{"formula": "Ca2HfO4", "sg": "Pbam", "xc": "HSE06 (on a learned potential's structures, which DFT didn't relax again where its forces were small, with any size correction from that potential's own relaxations, and in HSE06's lattice)", "migration barrier for interstitial Cu along the easiest path, by HSE06 [eV]": 0.158}
{"formula": "Fe5Co4Ge", "sg": "C2/m", "xc": "DFT-r2SCAN", "remark": "48% if the elements aren't told apart", "share of the equilibrium shape on its main form of face [%]": 20}
{"formula": "KDyO2", "sg": "No. 166", "case": "(10-14) face", "xc": "DFT-r2SCAN", "surface energy [J/m²]": 0.69}
{"formula": "mercury indium sulfide thiospinel", "case": "(210) face", "xc": "r2SCAN+rVV10", "surface energy [J/m²]": 0.65}
{"formula": "Ca2PbGe2", "sg": "P4/mbm", "case": "(301) surface", "xc": "DFT-r2SCAN", "work function [eV]": 3.50}
{"formula": "AgAu5Ga", "sg": "No. 123", "case": "(001) face", "xc": "DFT-r2SCAN", "adsorption energy of CO by r2SCAN [eV]": -0.02}
{"formula": "KB6", "sg": "Pm-3m", "xc": "DFT-r2SCAN", "formation energy [eV per atom]": -0.08}
{"formula": "Mn5Co6Si", "sg": "No. 71", "xc": "DFT-r2SCAN", "volume [Å³ per atom]": 11.3}
{"formula": "DyClF2", "sg": "No. 11", "case": "(001) face", "xc": "r2SCAN+rVV10", "remark": "4f levels left out", "semilocal ionisation energy [eV]": 8.64, "semilocal electron affinity [eV]": 2.71}
{"formula": "tetragonal palladium sulfide", "case": "(101) face", "xc": "r2SCAN+rVV10", "surface energy [J/m²]": 1.18}
{"formula": "Y2Ge5", "sg": "No. 59", "xc": "the RPA on the rivals' mixture (on r2SCAN's orbitals)", "energy above the rivals' mixture by the RPA [meV per atom]": 37}
{"formula": "RbBiO2", "sg": "No. 15", "xc": "DFT-r2SCAN", "shear modulus [GPa]": 16, "Young's modulus [GPa]": 39}